DFT results

[r²SCAN+rVV10] Rh(111) with 1.0×10¹⁴ Cl/cm² on its terrace, etch step *RhCl2 + *Cl → RhCl3(g) (the Rh is an adatom, and takes Cl from the terrace), A = 0.99 nm² per surface cell (remark: r2SCAN+rVV10's magnetism here may be an artefact): r(Rh-Cl) at the TS, bond formed = 2.88 angstrom, Rh–Cl separation at the saddle point (shortest of 3 bonds broken in the reaction) = 2.34 angstrom, length of the longest of 3 scissile Rh-Cl bonds in the transition-state geometry = 3.63 angstrom, lower bound on the imaginary frequency of the transition state = 70 cm^-1